DFT results

| Formula | System | Functional | Remark | Result |
|---|---|---|---|---|
| OH-terminated m-HfO2(001) (7.6 bridging OH nm⁻²) | O atom (bonded to H and C, and to Hf of the surface; donating an H bond to O) of intact adsorbed iPrOH, adsorbate coverage of 0.95 per nm² | r2SCAN+rVV10 | - | O-H bond distance 0.99 angstrom; O-C bond distance 1.46 angstrom; interatomic distance of the O-Hf bond (adsorbate to substrate) 2.34 angstrom; H···A contact length of the donated hydrogen bond (A = O) 1.92 angstrom; vertical offset Δz from the highest non-H atom of the pre-adsorption surface 0.8 angstrom |
| SiO2(101) (α-cristobalite, single SiOH: 4.9 nm⁻²) | O atom (in C4H13N2O3Si; bonded to H and O; accepting an H bond from O, donating an H bond to O) of the adsorbed product of the step O-SiH(NMe2)2* + O3 → O-SiH(NMe2)(NMeCH2-OOOH)* (earlier: SiH(NMe2)3 binds at O-H and loses NMe2 as HNMe2), adsorbate coverage of 0.61 per nm² | r2SCAN+rVV10 | the product may have lower forms | O-H bond distance 0.99 angstrom; r(O-O) 1.43 angstrom; d(H···A) of the H-bond accepted from O 1.90 angstrom; H···A contact length of the donated hydrogen bond (A = O) 1.78 angstrom; vertical offset Δz from the highest non-H atom of the pre-adsorption surface 1.2 angstrom |
| hydroxylated wurtzite ZnO(10-10), with 3.0 terminal OH, 3.0 bridging OH and 3.0 H2O per nm² | surface O atom (bonded to H and 3 Zn; donating an H bond to O; 1.7 Å below the adsorbate-free surface's top heavy atom) beside the adsorbed product of the step O-H* + TiCl4 → O-TiCl3* + HCl, coverage 0.75 per nm² | r2SCAN+rVV10 | the product may have lower forms | O-H bond distance 0.98 angstrom; smallest bond length d(O–Zn) 1.99 angstrom; maximum O–Zn bond length 2.02 angstrom; H···A contact length of the donated hydrogen bond (A = O) 1.86 angstrom |
| hydroxylated bixbyite In2O3(111), with 3.4 bridging OH per nm² | surface O atom (bonded to H and In, and to In of the adsorbate; 0.8 Å above the adsorbate-free surface's top heavy atom) beside the adsorbed product of the step O-InMe2* + H2O2 → O-InMe(OMe)* + H2O (earlier: InMe3 binds at O-H and loses Me as CH4), coverage 0.56 per nm² | r2SCAN+rVV10 | the product may have lower forms | O-H bond distance 0.96 angstrom; O-In bond distance 2.20 angstrom; d(O–In_ads) 2.15 angstrom |